formula; symmetry; system; theory; remark; electron effective mass m* [m_e]
rhombohedral GaInSc₂O₆; R3; -; LDA; -; 0.39
Ag3PS3; R3c; -; MS2; -; 0.45
cubic Al₂LuLaO₆; Fm-3m; -; PBE; -; 0.49
tetragonal Ga₂AgLiS₄; I-42m; -; PBEsol+D3; doubtful: the differences between the cells may be largely numerical noise or rounding; 0.23
tetragonal bismuth niobate; I-4m2; -; RPBE; doubtful; 0.50
NaBiZr2O6; R3; at 4 GPa; PBE; -; 0.61
monoclinic ScB₅N₆; Cm; -; LAK; doubtful; 1.19
tetragonal barium calcium tungstate; I4/m; -; LDA; -; 0.79